Computed values

compound  space group  method  result
LaThIr2  Pmmn  PBE  net magnetic moment μ 0.00 Bohr magnetons per atom
half-Heusler BiLuPd  -  r2SCAN+rVV10  ρ 11.47 g cm⁻³; energy relative to the most stable decomposition products -137 meV/atom; cohesive energy 4.82 eV per atom; electronic DOS g(EF) 0.01 per eV per atom
Tl3SeBr  Pnma  HSE06+D3  theoretical direct gap Eg^dir 1.58 eV; ρ 8.28 g cm⁻³; energy relative to the most stable decomposition products 31 meV/atom
magnesium diiodide (MgI2)  P4_2/nmc  DD-RSH-CAM with spin-orbit coupling  theoretical electronic band gap 5.43 eV